Simulation summary

DFT-r2SCAN gives caesium hypophosphite (Pnma) (remark: without LO-TO splitting) an ω_max(Γ) of 2326 cm-1.
r²SCAN+rVV10 predicts that Ba6TeS4 (Cmcm) (for T = 300 K) (remark: metallic, and in good metals electrons carry most of the heat; the lattice part leaves out scattering by electrons, so may be too high) has a lattice thermal conductivity along the a axis within a single 100 nm grain of 2.5 W/(m K), a b-axis κph within one 100 nm crystallite of 1.1 W/(m K) and a lattice thermal conductivity κL of an individual 100 nm crystallite along the c axis of 0.84 W/(m K).
DFT-r2SCAN predicts that BaSrGa2Si2 (P-3m1) has a ħω_p,a of 4.1 eV and an ωp (E ∥ c) of 2.5 eV.
HSE06+SOC gives p-type carriers in double perovskite Ba2ScTaO6 (Fm-3m) a Seebeck coefficient (1e+18 cm⁻³ doping, 900 K) of 850 μV/K, a Seebeck coefficient (1e+19 cm⁻³ doping, 900 K) of 652 μV/K, a Seebeck coefficient (1e+20 cm⁻³ doping, 900 K) of 453 μV/K and a Seebeck coefficient (1e+21 cm⁻³ doping, 900 K) of 255 μV/K.
HSE06+SOC predicts that p-type carriers in BiAs2S4 (P1) has a Seebeck coefficient (1e+18 cm⁻³ doping, 600 K) of 650 μV/K, a Seebeck coefficient (1e+19 cm⁻³ doping, 600 K) of 453 μV/K, a Seebeck coefficient (1e+20 cm⁻³ doping, 600 K) of 262 μV/K and a Seebeck coefficient (1e+21 cm⁻³ doping, 600 K) of 95 μV/K.
DFT-r2SCAN gives anti-CdI2-type ditantalum carbide (remark: without LO-TO splitting) an ω_max(Γ) of 653 cm-1.
DFT-r2SCAN predicts that TaNb2Mo3 (P4/mmm) has a phonon energy ħω below which 50% of the resistivity ρ(77 K) arises of 20 meV.
r²SCAN+rVV10 predicts that Sr8P5F (I-4) has an E_f of -1.6 eV per atom.